Calculated properties

BiPdTi₆ (space group No. 200), neutral bismuth vacancy, relative to the pure elements, supercell of 32 atoms | MS-PBEl (remark: doubtful: it includes the strain energy of another functional's geometry) | formation enthalpy 3.48 eV